Calculated properties

| Crystal | Space group | System | Theory | Remark | Mean distance from B to 3 O neighbours (for the defect's B) [Å] |
|---|---|---|---|---|---|
| alpha-quartz SiO2 | P3221 | As on Si's site next to B on Si's site, charge 0, C1 symmetry | HSE06 at r²SCAN's lattice | the structure may be metastable in r2SCAN | 1.423 |